| compound | space group | method | remark | ΔE_mix vs. Cm Mg2Cd3Se5 and Cm Mg2Cd3S5 [meV atom⁻¹] |
|---|---|---|---|---|
| Mg2Cd3Se3S2 | Cm | SCAN+rVV10 | doubtful: it includes the strain energy of another functional's geometry | 5.755 |